1. CaIrB (space group C2/m), (110) surface, 10.9 Å film: HISS calculated VBM–CBM gap 0.00 eV
2. ordered CaGa1.5Al0.5 (0 1 0) surface (space group Cm, no. 8), thickness t = 9.0 Å: HSEsol calculated VBM–CBM gap 0.00 eV